DFT results

[LDA] Ag1 Ca1 Mg1 Si2 in I-4m2: min. optical phonon freq. at Γ (imag. as negative) = 122.5 cm-1
[PET-OMat-S (machine-learned potential)] CaMnCr4Se8 in F-43m, -1% uniaxial strain along [111]: min. optical phonon freq. at Γ (imag. as negative) = 74.16 cm-1
[PBEsol] Au3 Nb1 V2 in P4/mmm: min. optical phonon freq. at Γ (imag. as negative) = 67.43 cm-1, phonon-induced electrical resistivity parallel to the basal plane at 300 K = 19.11 μΩ-cm, phonon contribution to the c-axis resistivity at 300 K = 36.84 μΩ-cm, λ = 0.678, electronic MFP λe (T = 300 K) = 3.916 nm
[PBEsol] Sc5C3N in P63mc: min. optical phonon freq. at Γ (imag. as negative) = 34.64 cm-1
[HSE06] Li2TiO3 in Cmmm, on the lattice of Li2ZrO3: min. optical phonon freq. at Γ (imag. as negative) = -373.9 cm-1
[PET-OMat-S (machine-learned potential)] In2Al3P5 in I-4m2, at 3 GPa: min. optical phonon freq. at Γ (imag. as negative) = 56.23 cm-1
[r2SCAN] Ba2 Ge1 Zn1 in Fm-3m, using the Ba2ZnSn cell parameters: min. optical phonon freq. at Γ (imag. as negative) = 52.45 cm-1
[PBEsol] Ag4 S5 Se3 Si2 Zn2 in P1: min. optical phonon freq. at Γ (imag. as negative) = 31.62 cm-1, average ε∞ = 7.337, mean long-wavelength refractive index = 2.709
[r2SCAN] Nb4 Rh1 in I4/m: min. optical phonon freq. at Γ (imag. as negative) = 130.5 cm-1
[N12] Ba2Tl2O5 in Ima2, +2.4% biaxial strain in the (001) plane: min. optical phonon freq. at Γ (imag. as negative) = -270.1 cm-1
[MACE-MPA-0 (machine-learned potential)] Ag1 Ga3 Sc2 in P3m1: min. optical phonon freq. at Γ (imag. as negative) = 94.32 cm-1
[r2SCAN] TaVSi2As2 in P4mm: min. optical phonon freq. at Γ (imag. as negative) = 103.9 cm-1
[r2SCAN+D3(BJ)] CaZnOS in P63mc, -1.5% uniaxial strain along [11-20]: min. optical phonon freq. at Γ (imag. as negative) = 72.43 cm-1, average ε∞ = 4.453, mean long-wavelength refractive index = 2.110
[HSE06] Co1 Mn1 Ni1 Zn1 in F-43m (remark: doubtful): min. optical phonon freq. at Γ (imag. as negative) = 186.1 cm-1
[HSE06+D3(BJ)] P1 S1 Y1 Zn1 in R-3m: min. optical phonon freq. at Γ (imag. as negative) = 50.37 cm-1
[PET-OMAD-S (machine-learned potential)] Br2 Hg1 I2 Ti2 in C2/m: min. optical phonon freq. at Γ (imag. as negative) = 11.17 cm-1